With HSE, we obtain for BaSrHfZrO6 (Pmmm) (remark: doubtful: it includes the strain energy of another functional's geometry) an energy of mixing from Ba2HfZrO6 and Sr2HfZrO6 in the P4/mmm structure of 1.429 meV/atom.